Calculated properties

formula, case, functional, remark, "log10 of the gas-surface reaction rate per open site in s⁻¹ at 1 Torr and 25 °C, gas phase as the initial state", "log10 of the gas-surface reaction rate per open site in s⁻¹ at 1 Torr and 250 °C, gas phase as the initial state", "log10 of the gas-surface reaction rate per open site in s⁻¹ at 1 Torr and 600 °C, gas phase as the initial state", "log10 of the rate coefficient in s⁻¹ for crossing the activation barrier from the adsorbed state, 25 °C"
bare Ti(0001), "etch step CF4(g) → CF3 (on 3 Ti) + F (on 3 Ti) (CF4 breaking its C-F bond), 1.19 nm² cell", transition-state theory on rev-vdW-DF2//r²SCAN+rVV10, not checked against measurements; its electronic state is in doubt; r2SCAN+rVV10's magnetism here may be an artefact, -4.9, -1.3, 0.8, 3.5